According to r2SCAN meta-GGA, a neutral oxygen vacancy (next to 2 Ag and 2 Li) in LiAgO in #111 (relative to the pure elements, supercell of 24 atoms) (remark: doubtful: it includes the strain energy of another functional's geometry) has a formation energy of 2.89 eV.
At the r2SCAN meta-GGA level, a neutral vanadium vacancy (15-fold site) in hexagonal V5Si3 (32-atom cell, V-rich growth conditions) (remark: doubtful: it includes the strain energy of another functional's geometry) shows a formation energy of 2.87 eV.
According to DFT (PBEsol), a neutral In vacancy in Na3In in I4/mmm (32-atom cell, Na-rich) (remark: doubtful) has a formation energy of 0.33 eV.
At the DFT (PBEsol) level, a neutral nitrogen vacancy (site 1 of 4) in GeSi2N4 in #9 (relative to the pure elements, supercell of 28 atoms) shows a formation energy of 4.27 eV.
According to DFT (PBE), a neutral Y interstitial in YScInN3 in Pmmm (24-atom cell, from the pure elements) (remark: doubtful) has a formation energy of 6.10 eV.
At the r2SCAN meta-GGA level, a neutral cobalt vacancy in CoSbS in #198 (relative to the pure elements, supercell of 24 atoms) shows a formation energy of 2.42 eV.
At the PET-OMat-S (machine-learned potential) level, a neutral silicon vacancy (site 2 of 4) in Sn2Si4C5Ge in #6 (relative to the pure elements, supercell of 24 atoms) shows a formation energy of 2.54 eV.
At the DFT-LDA level, a neutral S vacancy in W2SSe3 in P3m1 (24-atom cell, from the pure elements) (remark: doubtful: it includes the strain energy of another functional's geometry) shows a formation energy of 4.40 eV.
At the DFT (PBEsol) level, a neutral O vacancy in hexagonal La2O2S in P-3m1 (30-atom cell, from the pure elements) shows a formation energy of 6.35 eV.
According to DFT (PBEsol), a neutral Ta vacancy in TaNbP2 in Imm2 (36-atom cell, from the pure elements) (remark: doubtful: it includes the strain energy of another functional's geometry) has a formation energy of 4.71 eV.
At the SevenNet-l3i5+D3(BJ) (machine-learned potential) level, a neutral silicon vacancy in SiSe2 in #72 (36-atom cell, Se-rich growth conditions) shows a formation energy of 1.85 eV.
According to MS2, a neutral arsenic vacancy (site 2 of 2) in Al4PSbAs2 in #82 (relative to the pure elements, supercell of 32 atoms) (remark: doubtful: it includes the strain energy of another functional's geometry) has a formation energy of 4.10 eV.
At the DFT (PBEsol) level, neutral hydrogen in an interstitial position in LiAlO2 in #92 (relative to the pure elements, supercell of 32 atoms) shows a formation energy of 3.25 eV.
According to DFT (PBEsol), a neutral germanium vacancy in Mg2SnGeO6 in #146 (relative to the pure elements, supercell of 40 atoms) has a formation energy of 11.65 eV.
According to SevenNet-l3i5 (machine-learned potential), a neutral strontium-on-tantalum antisite defect in double perovskite Sr2AlTaO6 in #225 (relative to the pure elements, supercell of 40 atoms) has a formation energy of 10.21 eV.
At the DFT (PBEsol) level, a neutral antimony vacancy in YPtSb in #216 (relative to the pure elements, supercell of 24 atoms) shows a formation energy of 3.72 eV.
At the PBE+D3 level, a neutral O vacancy (next to 1 Cd, 1 Mg and 2 Zn) in Mg2CdZnO4 in Pm (32-atom cell, from the pure elements) (remark: doubtful: it includes the strain energy of another functional's geometry) shows a formation energy of 3.43 eV.
According to PET-MAD-S 1.6 (machine-learned potential), neutral lithium in an interstitial position in GeSi9 in #8 (30-atom cell, Si-rich growth conditions) has a formation energy of -0.09 eV.
At the WC level, a neutral tantalum vacancy (11-fold site) in Ta5Ge3 in #69 (32-atom cell, Ta-rich growth conditions) (remark: doubtful: it includes the strain energy of another functional's geometry) shows a formation energy of 2.40 eV.
According to SCAN, a neutral oxygen vacancy (next to 1 Sb and 2 Zn) in schafarzikite-type ZnSb2O4 (relative to the pure elements, supercell of 28 atoms) (remark: doubtful: it includes the strain energy of another functional's geometry) has a formation energy of 4.12 eV.
At the DFT (PBEsol) level, a neutral titanium vacancy in TiTa2NbC4 in #160 (relative to the pure elements, supercell of 32 atoms) shows a formation energy of 6.81 eV.
According to DFT (PBEsol), a neutral Si-on-Zn antisite in chalcopyrite ZnSiP2 in I-42d (32-atom cell, from the pure elements) (remark: doubtful: it includes the strain energy of another functional's geometry) has a formation energy of 1.79 eV.
At the PET-OMAD-S (machine-learned potential) level, a neutral palladium vacancy in SrPd2Ge2 in #139 (relative to the pure elements, supercell of 25 atoms) shows a formation energy of 1.47 eV.
According to DFT (PBE), a neutral zirconium vacancy in ZrNi4Zn in #216 (relative to the pure elements, supercell of 24 atoms) (remark: doubtful: it includes the strain energy of another functional's geometry) has a formation energy of 3.52 eV.
According to DFT (PBE), a neutral arsenic vacancy in Ga2Al2N3As in #156 (relative to the pure elements, supercell of 32 atoms) has a formation energy of -1.49 eV.
At the PET-OMat-S+D3(BJ) (machine-learned potential) level, a neutral selenium-on-sulfur antisite defect in MoSSe in #187 (relative to the pure elements, supercell of 24 atoms) shows a formation energy of 0.46 eV.
At the DFT-LDA level, a neutral selenium vacancy (next to 1 Ga and 3 In) in ScInGa2Se6 in #164 (relative to the pure elements, supercell of 40 atoms) (remark: doubtful: it includes the strain energy of another functional's geometry) shows a formation energy of 1.39 eV.
According to MACE-MPA-0 (machine-learned potential), a neutral mercury vacancy in FePt2Hg in #123 (relative to the pure elements, supercell of 32 atoms) has a formation energy of -0.16 eV.
According to SevenNet-0 (machine-learned potential), a neutral palladium vacancy (site 2 of 2) in PdSeS in #14 (relative to the pure elements, supercell of 24 atoms) (remark: doubtful: it includes the strain energy of another functional's geometry) has a formation energy of 1.11 eV.
At the DFT (PBEsol) level, a neutral tellurium vacancy (site 1 of 3) in SnGe4Se2Te3 in #8 (relative to the pure elements, supercell of 30 atoms) shows a formation energy of 2.29 eV.
At the r2SCAN meta-GGA level, a neutral oxygen vacancy (site 2 of 2) in In3GaO6 in #146 (relative to the pure elements, supercell of 40 atoms) (remark: doubtful: it includes the strain energy of another functional's geometry) shows a formation energy of 4.57 eV.
At the PET-OMat-S (machine-learned potential) level, a neutral bromine vacancy in a sheet of TaAsBr (relative to the pure elements, supercell of 36 atoms) shows a formation energy of 2.02 eV.